DFT results

1. tilasite (AsCaFMgO4), point defect Sn_As, 1 of 4 replaced: DFT-LDA total spin magnetic moment of the cell 1 Bohr magnetons, maximum spin magnetic moment on a single atom 0.502 Bohr magnetons